PBE gives a neutral missing nitrogen atom (VN) in trigonal HfWCN [P3m1] (36-atom simulation cell, with respect to the elemental phases) a defect formation energy of 3.45 eV.
PBE gives a neutral carbon-on-silicon antisite defect (CSi) in rhombohedral ordered Ge0.5Si0.5C [R3m] (28-atom simulation cell, with respect to the elemental phases) (remark: doubtful: it includes the strain energy of another functional's geometry) a defect formation energy of 3.63 eV.
PET-OMat-S (machine-learned potential) gives a neutral missing mercury atom (VHg) in CsCl-type MnHg (32-atom supercell, Hg-rich conditions) a defect formation energy of 0.92 eV.
PBE gives neutral interstitial oxygen (O_{i}) in trigonal ordered Ga0.5Al0.5N [P3m1] (48-atom simulation cell, with respect to the elemental phases) a defect formation energy of 1.37 eV.
MACE-MPA-0 (machine-learned potential) predicts that a neutral missing tungsten atom (VW) in hexagonal TaWS4 [P-6m2] (24-atom simulation cell, with respect to the elemental phases) (remark: doubtful: it includes the strain energy of another functional's geometry) has a defect formation energy of 4.12 eV.
MACE-MPA-0 (machine-learned potential) predicts that a neutral missing manganese atom (VMn) (next to 4 Fe and 8 Mn) in tetragonal Mn5Fe3 [I4/mmm] (32-atom supercell, Mn-rich conditions) has a defect formation energy of 2.09 eV.
PBE+D3(BJ) gives a neutral selenium-on-tellurium antisite defect (SeTe) in trigonal ordered GaTe0.25Se0.5S0.25 [P3m1] (32-atom simulation cell, with respect to the elemental phases) a defect formation energy of -0.74 eV.
PET-OMat-S (machine-learned potential) predicts that a neutral Ti-on-Nb antisite in TiTaNbC3 [P3m1] (24-atom cell, from the pure elements) has a defect formation energy of -0.83 eV.